Calculated properties

| Formula | Symmetry | Method | Remark | Highest zone-center phonon frequency [cm-1] |
|---|---|---|---|---|
| Ga2Fe2YC | P4/mmm | HSE | without LO-TO splitting | 555 |